DFT results

Crystal	Functional	Remark	Activation barrier with respect to the separately adsorbed reactants [eV]
reaction Rh(CH2CHCHCH2)(Cp)* + O* → Rh(cyclo[CCHCHCHCH])(CH2CHCHCH2)* + OH* on Rh(100)	rev-vdW-DF2	this method missed its lab check; an adsorbate's ring lies on the surface, and has nearly left its metal; a lower path, on which other bonds change too, may exist	1.66